With DFT (PBEsol), we obtain for the (001) face of iridarsenite (IrAs2) in P2_1/c (8.5-Å-thick slab) a surface energy per unit area of 1.36 J/m². With DFT (PBEsol), we obtain for a N substitutional on O (2-fold site) in TiO2 in Pnma (N doping level: 6.25%) (remark: doubtful) a maximum local spin moment of 0.509 Bohr magnetons. Calculations on HfTiCN in P4/mmm with DFT (PBEsol) yield a DOS within ~0.2 eV of E_F of 0.301 states/eV per atom, an average Fermi velocity of 6.585 10⁵ m/s, a Hill-averaged shear modulus G_H of 202.9 GPa, an E_VRH of 486.8 GPa, a C11 of 511.1 GPa and a C12 of 158.7 GPa. Calculations on a CuPt-ordered In0.5Ga0.5P(11-20) slab in R3m (6.0-Å-thick slab) with PET-OMat-S (machine-learned potential) yield a surface energy per unit area of 0.64 J/m². Calculations on a sheet of TiSSe in P63mc (1 layer) with DFT (PBE) yield an ionization potential (IP) of 6.16 eV. With DFT (LDA), we obtain for NiCoSi2 in Pmc2_1 (remark: doubtful: it includes the strain energy of another functional's geometry) a formation energy from the elements of -0.64 eV atom⁻¹. With DFT (r2SCAN), we obtain for Te substituting for Se (next to 1 Hg and 3 Mg) in MgHgSe2 in R3m (1 in 14) a ΔE_sub of 0.65 eV. With DFT (PBEsol), we obtain for SnNiCoSi in P4mm (remark: doubtful) a DOS within ~0.2 eV of E_F of 0.540 states/eV per atom.